{"compound": "marcasite FeS2", "space_group": "Pnnm", "method": "GW (G0W0@r²SCAN)", "calculated bandgap energy [eV]": 1.5}
{"compound": "Ba2YPtO6", "space_group": "Fm-3m", "method": "HSE06", "calculated bandgap energy [eV]": 0.3}
{"compound": "Na2BiF6", "space_group": "P4_2/mnm", "method": "HSE06", "calculated bandgap energy [eV]": 1.4}